Simulation summary

Task: estimate the r²SCAN result for a Zn atom (bonded to 4 O; 3.51 Å from the defect) at an O vacancy (charge 0; the missing O was bonded to 2 In and 1 Zn; nearest metals In at 1.6 Å, In at 1.9 Å, Zn at 3.4 Å, Zn at 3.4 Å and Zn at 3.5 Å) in low-density amorphous InGaZnO4 (5.53 g/cm³) (remark: not checked against measurements; a learned potential made the glass; with the core hole its sign may differ).
Answer: initial-state Zn 1s binding-energy shift (relative to its element's mean in the defect-free film) 0.01 eV and initial-state Zn 1s binding-energy shift (relative to the same atom without the defect) 0.34 eV